Q: What does harmonic transition-state theory on RPBE//rev-vdW-DF2 give for Ni(CO)2* dissociation to Ni(CO)* + CO* on NiSi2(111)-Si?
A: The log10 of the forward rate constant in s⁻¹ (200 °C) is 4.5, the log10 of the forward rate constant in s⁻¹ (300 °C) is 5.9, the log10 of the forward rate constant in s⁻¹ (400 °C) is 6.9 and the log10 of the backward rate constant in s⁻¹ (300 °C, per site at unit coverages) is 9.2.

Q: What does harmonic transition-state theory on optB88-vdW//rev-vdW-DF2 give for HI* dissociation into H* and I* on O-precovered, Si-terminated tetragonal MoSi2(112) (14.5 O/nm²) (A = 1.24 nm²) (remark: the same calculation in rev-vdW-DF2 missed its lab check on clean surfaces' barriers; the surface itself rearranges; the layer has a lower arrangement that the search missed; may include a further rebuilding of the surface)?
A: The log10 of the forward rate constant in s⁻¹ (200 °C) is 11.3, the log10 of the forward rate constant in s⁻¹ (300 °C) is 11.5 and the log10 of the forward rate constant in s⁻¹ (400 °C) is 11.7.

Task: estimate the harmonic transition-state theory on rev-vdW-DF2 result for the reaction PH3* → PH2* + H* on Si-terminated MnP-type RhSi(011) (axes b < a < c) (remark: this method missed its lab check on barriers; the barrier may be too low, as DFT didn't follow the whole path).
Answer: log10 of the forward rate constant in s⁻¹ (200 °C) 9.2, log10 of the forward rate constant in s⁻¹ (300 °C) 9.8, log10 of the forward rate constant in s⁻¹ (400 °C) 10.2, log10 of the backward rate constant in s⁻¹ (300 °C, per site at unit coverages) 7.1 and log10 of the reaction probability per collision from the gas (300 °C) 0.0

Q: What does harmonic transition-state theory on optB88-vdW//rev-vdW-DF2 give for the elementary step CCHCCHC* + * → CHCCHC* + C* on Ru(10-11) (remark: the same calculation in rev-vdW-DF2 missed its lab check on barriers)?
A: The log10 of the forward rate constant in s⁻¹ (200 °C) is 7.4, the log10 of the forward rate constant in s⁻¹ (300 °C) is 8.4, the log10 of the forward rate constant in s⁻¹ (400 °C) is 9.1 and the log10 of the backward rate constant in s⁻¹ (300 °C, per site at unit coverages) is 1.7.

Q: What does harmonic transition-state theory on optB88-vdW//rev-vdW-DF2 give for the reaction CH3CH2I* → C2H5* + I* on Co(0001) (remark: the same calculation in rev-vdW-DF2 missed its lab check on barriers; the barrier may be too low, as DFT didn't follow the whole path)?
A: The log10 of the forward rate constant in s⁻¹ (200 °C) is 11.6, the log10 of the forward rate constant in s⁻¹ (300 °C) is 11.9, the log10 of the forward rate constant in s⁻¹ (400 °C) is 12.2, the log10 of the backward rate constant in s⁻¹ (300 °C, per site at unit coverages) is 1.8 and the log10 of the reaction probability per collision from the gas (300 °C) is 0.0.

Task: estimate the harmonic transition-state theory on RPBE//rev-vdW-DF2 result for CH3CHCH3(a) → CH3CHCH2(a) + H(a) on the Si-terminated (111) face of TiSi2, Strukturbericht C54.
Answer: log10 of the forward rate constant in s⁻¹ (200 °C) -1.4, log10 of the forward rate constant in s⁻¹ (300 °C) 1.0, log10 of the forward rate constant in s⁻¹ (400 °C) 2.7 and log10 of the backward rate constant in s⁻¹ (300 °C, per site at unit coverages) 6.4

Task: estimate the harmonic transition-state theory on optB88-vdW//rev-vdW-DF2 result for the reaction CH3OH* → CH2OH* + H* on Al-terminated Al3Ti(110) (remark: the same calculation in rev-vdW-DF2 missed its lab check on barriers).
Answer: log10 of the forward rate constant in s⁻¹ (200 °C) -4.6, log10 of the forward rate constant in s⁻¹ (300 °C) -1.6, log10 of the forward rate constant in s⁻¹ (400 °C) 0.4 and log10 of the reaction probability per collision from the gas (300 °C) -11.8

Q: What does harmonic transition-state theory on optB88-vdW//rev-vdW-DF2 give for decomposition of adsorbed CH2C to adsorbed CH2 and adsorbed atomic carbon on Al/Sc-terminated Al3Sc(111) (remark: the same calculation in rev-vdW-DF2 missed its lab check on barriers)?
A: The log10 of the forward rate constant in s⁻¹ (200 °C) is -3.7, the log10 of the forward rate constant in s⁻¹ (300 °C) is -0.7 and the log10 of the forward rate constant in s⁻¹ (400 °C) is 1.3.

Task: estimate the harmonic transition-state theory on rev-vdW-DF2 result for the reaction W(OH)* → W* + OH* on W(110) (remark: this method missed its lab check on barriers).
Answer: log10 of the forward rate constant in s⁻¹ (200 °C) 2.9, log10 of the forward rate constant in s⁻¹ (300 °C) 4.5, log10 of the forward rate constant in s⁻¹ (400 °C) 5.6 and log10 of the backward rate constant in s⁻¹ (300 °C, per site at unit coverages) 6.8

Task: estimate the harmonic transition-state theory on optB88-vdW//rev-vdW-DF2 result for the surface reaction of acac ligands with adsorbed CH3OH to adsorbed Hacac and CH3O on Ir(111) (Hacac: acetylacetone (enol), acac: acetylacetonate) (remark: the same calculation in rev-vdW-DF2 missed its lab check on barriers).
Answer: log10 of the forward rate constant in s⁻¹ (200 °C, per site at unit coverages) 9.6, log10 of the forward rate constant in s⁻¹ (300 °C, per site at unit coverages) 10.2 and log10 of the forward rate constant in s⁻¹ (400 °C, per site at unit coverages) 10.6

Q: What does harmonic transition-state theory on RPBE//rev-vdW-DF2 give for the Mo(PF2)(PF3)3* fragmentation step giving Mo(PF3)3* + PF2* on an Mo(110) slab?
A: The log10 of the forward rate constant in s⁻¹ (200 °C) is 4.8, the log10 of the forward rate constant in s⁻¹ (300 °C) is 6.2, the log10 of the forward rate constant in s⁻¹ (400 °C) is 7.2 and the log10 of the backward rate constant in s⁻¹ (300 °C, per site at unit coverages) is 1.7.

Task: estimate the harmonic transition-state theory on r2SCAN+rVV10//rev-vdW-DF2 result for the dissociation of adsorbed CH3CH2CH2 into adsorbed CH3CHCH2 and H on the Al/Co-terminated CoAl(110) surface (remark: the same calculation in rev-vdW-DF2 missed its lab check on barriers; the slab's lower magnetic state isn't used).
Answer: log10 of the forward rate constant in s⁻¹ (200 °C) 12.5, log10 of the forward rate constant in s⁻¹ (300 °C) 12.4, log10 of the forward rate constant in s⁻¹ (400 °C) 12.4 and log10 of the backward rate constant in s⁻¹ (300 °C, per site at unit coverages) 4.3